Al(CH3)2Cl adsorbed on Al/Ni-terminated NiAl(110) precovered with 3.0 (EtCp) per nm², A = 1.64 nm² by optB88-vdW//rev-vdW-DF2 (remark: the same calculation in rev-vdW-DF2 missed its lab check on clean surfaces; it may split as it lands) -> adsorption energy (negative values indicate binding) -1.05 eV
Ti2N (P42/mnm), anti-rutile-type structure, in tension along [100], other stresses relaxed by r2SCAN meta-GGA -> ρv² of the slowest elastic wave at 22.5% elongation 27.8 GPa
Ta(NMe2)5 adsorbed on bare Ta(110), coverage 0.81 per nm², reacted: split into TaC8H24N4 (on Ta), C2H4N (on Ta) and 2 × H (on Ta), 1 Ta-N and 2 C-H bonds opened by rev-vdW-DF2 (remark: the same calculation in r2SCAN+rVV10 missed its lab check; other products may be lower) -> adsorption energy of the reacted state relative to the gas-phase molecule (negative if exothermic) -5.31 eV
amorphous InGaZnO4 surface with 6.9 OH groups per square nanometer, reaction O-H* + SiH2I2 → O-SiH2I* + HI (first ligand exchange), simulation cell of area 1.16 nm² by HSE06-D3(BJ)//r2SCAN+rVV10 (remark: r2SCAN+rVV10 missed its lab check on barriers; a higher saddle may lie on the way; one patch of a glass that a learned potential made; the saddle covers only part of the step) -> energy barrier, largest rise from a minimum to a saddle point 0.78 eV, ΔE‡ relative to separated reactants -0.56 eV, reverse activation energy from an intermediate 1.54 eV, overall energy barrier including desorption (largest rise from any state to a subsequent one) 1.31 eV
Pt2Si (diplatinum silicide) (No. 139), unsupported (101) film with a thickness of 1.65 nm, made, 15 atomic planes, both surfaces ending in Pt 0.82 Å above the adjacent Si plane as cut by RPBE on rescaled r2SCAN geometries (remark: not checked against measurements) -> energy ΔE above the bulk crystalline phase (T = 0 K) 0.127 eV/atom, surface excess energy based on nominal area at 0 K 1.05 J/m2
orthorhombic Hf0.5Zr0.5O2(100) on amorphous SiO2, O atom (bonded to 1 Si at 1.62 Å, 1 Hf at 2.14 Å and 1 Zr at 2.22 Å; 2.6 Å from the defect's centre; at the interface) at an O vacancy with added N (charge -1; 0.3 Å into the orthorhombic Hf0.5Zr0.5O2 from the interface) in a stack by HSE06 hybrid DFT (remark: one small model of the interface; the alloy is an ordered stand-in) -> ground-state intrinsic atomic orbital charge q_IAO of O -0.85 e
a-InGaO (In:Ga = 1:2), Ga atom (bonded to 4 O at 1.81 to 1.86 Å), quenched sample no. 7, free of defects by r2SCAN with semicore states (remark: such values missed their lab check; a learned potential made the glass; the sign means little, as η is near 1) -> C_Q(⁷¹Ga) -12.5 MHz
plasma-free ALD of Pt onto Pt(111) from (η5-C5H5)Pt(CH3)3 and NH3, dosed in that order, doses: 10 Pa for 2 s then 100 Pa for 10 s, with 5 s purges by a mean-field microkinetic model on rev-vdW-DF2 (worse than guessing on published processes) (remark: this model missed its lab check; the precursor already loosens a ligand as it lands; the model has no sink for the precursor's carbon, so any that stays limits growth; rests on which adsorbates are assumed to crowd each other; the precursor may go on decomposing, so the real window may end far lower; the film may be impure) -> onset temperature of the ALD window in a scan from 50 to 400 °C 400 °C
a shorted capacitor of tetragonal (P4mm) PbTiO3 (001) between SrO-ended SrRuO3(001) electrodes, 17 cation planes thick, ending in TiO2, cubic perovskite SrRuO3 strained to fit the film, abrupt single-domain model, with Nb in place of all the outermost cations at its top interface, polarized away from the top interface, reached by spontaneous reversal from the opposite polarity by PBEsol on r2SCAN+rVV10 geometries (remark: the same calculation in HSE06 missed its lab check; sensitive to the k-mesh; carriers spilled into the film in r2SCAN+rVV10, so barriers and fields reflect a pinned band edge, not the interface; electrons in the film probably pin an interface's barrier) -> electron injection barrier at the electrode from which the polarization points away 0.26 eV, electron Schottky barrier height with polarization pointing toward the interface -0.32 eV, hole barrier height for polarization directed away from the interface 1.40 eV, hole Schottky barrier height with polarization pointing toward the interface 1.98 eV
rock-salt lead selenide, interstitial Mn (Mn_i), chemical potentials referenced to the elemental phases by r2SCAN+rVV10 with HSE06 band edges (remark: a lower state may be missing; not checked against measurements) -> defect formation enthalpy with the Fermi energy at midgap 0.06 eV, energetically most favorable charge state, Fermi level halfway between VBM and CBM 2 e
cubic diamond (carbon), Cd substitutional (Cd_C), charge 0, spin 1, about C3v symmetry, nucleus: C with 3 C at 1.49 Å and 1 Cd at 1.89 Å, 3.15 Å from the atom with the most spin by r2SCAN on HSE06 geometries (remark: in a test radical the isotropic part was over 25% off the all-electron value) -> isotropic HFCC for ¹³C -3.83 MHz, axial component b of the carbon-13 hyperfine tensor (A∥ = a + 2b) -0.79 MHz
a shorted capacitor of monoclinic (P21/c) ZrO2 (001) between Pt(110) electrodes, 8 cation planes thick, clamped to the polar phase's lattice, twofold axis a along the polar phase's long axis, fcc Pt strained to fit the film, abrupt single-domain model by TASK on r2SCAN+rVV10 geometries (remark: not checked against measurements; the electrode is strained by up to 5.3%; an electrode reconstructed) -> OOP electric field magnitude in the film 1.0 MV/cm
monoclinic hafnia (No. 14), S-on-O substitution complexed with a Ba-on-Hf substitution (S_O–Ba_Hf), charge +1, spin 1/2, on the O site with 3 Hf at a mean 2.08 Å, about C1 symmetry, nucleus: S with 2 O at 1.66 to 2.02 Å, 3 Hf at 2.48 to 3.21 Å and 1 Ba at 2.84 Å, part of the defect and with the most spin by r2SCAN on HSE06 geometries (remark: this charge is never the stable one; the isotropic part lacks core polarization) -> A_iso(³³S) 221 MHz, anisotropic ³³S hyperfine parameter b (A∥ = a + 2b) 50.5 MHz
the reaction Hf(NH2)F* + H* → Hf(NH2)* + HF* on Hf/N-terminated HfN(100) by RPBE//rev-vdW-DF2 (remark: freeing the products takes more than this barrier; the path's real top is probably higher; only an estimate, as no saddle converged; a reactant or product has no intact minimum) -> activation energy relative to the separately adsorbed reactants 2.98 eV
ligand redistribution HfHCl3(g) + BH3(g) → HfH2Cl2(g) + BH2Cl(g) by PW6B95-D3(BJ)//ωB97X-D3(BJ) (remark: not checked against measurements) -> ΔH of reaction at 298 K 110.6 kJ/mol
rutile titanium dioxide, Pd-on-Ti substitution (Pd_Ti), overall spin moment 1 μB when the defect charge is +1, 0 μB when it is 0 by HSE06 hybrid DFT (remark: the same atoms are lower as another defect; depends on the cell's size; such energies were too low in their lab check) -> vertical emission energy for radiative capture of an electron by the defect in charge state +1 2.02 eV
Pca2_1 Hf0.5Zr0.5O2(001) ferroelectric capacitor with RuAl(110) top and bottom electrodes in short circuit, 8 cation planes thick, ordered alloy, CsCl-type RuAl strained to fit the film, abrupt single-domain model, polarization counted from cubic fluorite, with 1/2 O added for each outermost cation at its top interface, at the top electrode by spin-polarized r2SCAN+rVV10 on geometries relaxed without spin (remark: the same calculation in r2SCAN+rVV10 missed its lab check; includes any change in the interface's bonding) -> Δφ_Bn on switching P from pointing toward the electrode to pointing away from it 0.02 eV
cubic yttria (No. 206), Ge-on-Y substitution (Ge_Y), 6-fold O-coordinated Y site, mean distance 2.28 Å, total magnetic moment 0 μB for q = +1 and 1 μB for q = 0 by r2SCAN meta-GGA (remark: one charge is never the lowest (negative U); such energies were too low in their lab check) -> vertical electron photoionization energy of the defect in charge state 0 3.52 eV
bare Co(0001), I atom (bonded to 3 Co of the surface) of reacted HI (split into I (on Co) and H (on Co)), coverage 1.19 per nm² by RPBE ΔSCF on r2SCAN+rVV10 geometries (remark: not checked against measurements; other products may be lower) -> BE(I 3d5/2) + Φ(adsorbate-free surface) − BE(I 3d5/2, I bonded to H in HI gas) -3.12 eV
transition state of the gas-phase protolysis Al(CH3CH(CH3)O)(CH3)2 + PH3 → Al(CH3CH(CH3)O)(CH3)(PH2) + CH4, reaction path with 2S+1 = 1 by ωB97X-D3(BJ) -> forming H–C bond length 1.53 Å, Mayer bond order between the bond-forming H and C atoms 0.29
bare Ni(111), ordered monolayer of the sulfonic acid C4H10O3S (R-SO3H → RSO3* + ½ H2, R = butyl), 4.81 molecules per nm², 1 per cell by rev-vdW-DF2 (remark: not checked against measurements) -> monolayer formation energy per molecule from the uncoated substrate and the vapor (negative values favorable) -1.34 eV, area-normalised energy of reaction between the uncoated substrate and the vapour (negative when exothermic) -6.4 eV/nm², bare-surface work function Φ_0 5.36 eV
reaction Al(CH3CH(CH2)CH3)3* + ZrCp2Cl2* → Al(CH3CH(CH2)CH3)3Cl* + ZrCp2Cl* on Al-terminated D023-ZrAl3(110) by harmonic transition-state theory on rev-vdW-DF2 (remark: this method missed its lab check on barriers; a reactant or product has no intact minimum) -> log10 of the reverse rate coefficient in s⁻¹ per surface site at 300 °C, for unit coverages of the reacting species -5.7
A-type lanthana, Cr-on-La substitution (Cr_La), overall spin moment 5 μB when the defect charge is -2, 4 μB when it is -3 by DD-r2SCAN (remark: one charge is never the lowest (negative U); the spin is unsure; it has rearranged away from the named sites; such values missed their lab check) -> vertical electron photoionization energy of the defect in charge state -3 1.67 eV
(2×1)-reconstructed silicon (100) surface with one bromine atom bonded to each dimer atom, one impact of a neutral 25 eV Ne atom, normal incidence, impact parameter 0.93 Å to Br (2.1 Å above the top) and 0.70 Å to Si (at the top), slab at 0 K, depths below the host's highest atom, negative above it by r2SCAN molecular dynamics (remark: one trajectory, not a mean) -> projectile–nearest-atom separation at 0.8 fs 3.40 Å, projectile–nearest-atom separation at 5 fs 2.78 Å, projectile–nearest-atom separation at 9.3 fs 2.18 Å, projectile–nearest-atom separation at 13.7 fs 1.65 Å, projectile–nearest-atom separation at 16.9 fs 1.46 Å, projectile–nearest-atom separation at 19.5 fs 1.51 Å
a-GaZnO (Ga:Zn = 1:1), O atom (of a hydroxyl; neighbours Ga at 1.83 Å (which has 4 O), Ga at 1.92 Å (5 O); H at 1.013 Å; 1.01 Å from the defect) at interstitial H (charge +1; as a hydroxyl; nearest metals Zn at 2.5 Å, Ga at 2.5 Å, Ga at 2.5 Å, Ga at 2.6 Å and Zn at 2.8 Å) by HSE06 ΔSCF on r2SCAN geometries (remark: a learned potential made the glass; includes a lasting rearrangement of the glass; without the cell's charged background, about 0.2 eV higher per unit of positive charge) -> E_B(O 1s) − ⟨E_B(O 1s, defect-free film)⟩ 1.29 eV
heavily doped Ge (Fd-3m) with Ti substituting for 1.56% of the host atoms (6.8×10²⁰ cm⁻³), neutral dopants in a periodic supercell, undoped r2SCAN lattice parameters, without SOC, CBM taken at L by HSE06 on r2SCAN geometries (remark: not checked against measurements) -> number of free carriers each dopant contributes to the host bands 0.00
interstitial H in amorphous In-Ga-Zn oxide (In:Ga:Zn = 2:2:1) by HSE06 (relaxed in HSE06) (remark: a learned potential made the glass; the activation energy is too high, to judge by measurements) -> standard deviation among samples of the long-range migration barrier measured from the deepest site, charge +1 0.15 eV
TiSi2 (titanium disilicide) (No. 63), Cl_i migration, migrating chlorine ejects and replaces a lattice silicon atom, in the [010] direction, where transport is slowest by PBEsol + harmonic transition-state theory on rescaled r2SCAN geometries and vibrations (remark: not checked against measurements; one hop wasn't confirmed by a DFT saddle, so a barrier may be higher; most of the impurity would be trapped at vacancies, so a measured diffusivity would be lower; reaching this path from the most stable site may cost more) -> log10 of the diffusion coefficient in m²/s at 100 °C -27.2, log10 of the diffusion coefficient in m²/s at 400 °C -17.5, log10 of the diffusion coefficient in m²/s at 800 °C -13.1, activation energy for diffusion from the Arrhenius slope at 400 °C 1.60 eV, log10 of the diffusion pre-exponential factor D_0 (m²/s) at 400 °C -5.6
the reaction Mo(C6H6)2(NH3)* → Mo(C6H6)2* + NH3* on Mo/N-terminated β-Mo2N(001) by harmonic transition-state theory on r2SCAN+rVV10//rev-vdW-DF2 (remark: the same calculation in rev-vdW-DF2 missed its lab check on barriers; an adsorbate's ring lies on the surface, and has nearly left its metal; no saddle, as the path falls straight to the products) -> log10 of the forward rate constant in s⁻¹ at 200 °C -11.8, log10 of the forward rate constant in s⁻¹ at 300 °C -7.0, log10 of the forward rate constant in s⁻¹ at 400 °C -3.7
inward diffusion of B at the TiN(100) surface, B at 1.4 at./nm², from its strongest binding site on the surface to its strongest within 2.15 Å below it by rev-vdW-DF2 (remark: not checked against measurements; magnetic, but relaxed without spin; the highest saddle may be that of a move along the surface; the saddle leads to a state with a displaced host atom) -> overall classical barrier height (ZPE excluded) 2.64 eV, ZPE correction to the activation energy 0.01 eV, frequency factor at 300 °C 2.4e+12 s⁻¹
GaN (gallium nitride), Mn-on-Ga substitution complexed with a Mg-on-Ga substitution (Mn_Ga–Mg_Ga), charge +1, spin 1, about Cs symmetry, nucleus: N with 1 Mn at 1.76 Å, 2 Ga at 2.02 Å and 1 Mg at 2.14 Å, 1.76 Å from the atom with the most spin by DD-PBE0 on HSE06 geometries (remark: the sign means little, as η is near 1) -> ¹⁴N NQCC 1.40 MHz
Si on Ga's site with added H near the interface of Al2O3 on GaN(0001), interface 1 (Al2O3 on Ga-polar GaN(0001)), 6.1 Å into the GaN by HSE06 hybrid DFT (remark: one site in one model; not checked against measurements) -> E_b (positive = bound) vs. H_i at 5.1 Å depth in GaN, E_F = E_CBM of GaN 0.56 eV